Task: estimate the DFT (r2SCAN) result for WMo$_3$ (P2/m).
Answer: phonon-limited resistivity at 300 K 5.6 μΩ cm